OFR2 gives MgV2Ir3 (space group P4/mmm) a DOS within ~0.2 eV of EF of 0.940 states/eV per atom.

PBEsol predicts that the (110) surface plane of eta-manganese(II) nitride (5.9 Å film) (remark: not the ground state) has a DOS within ~0.2 eV of EF of 0.755 states/eV per atom, a spin polarisation in the vicinity of the Fermi level of -1.11 % and a max. atomic spin moment ms of 2.447 μ_B.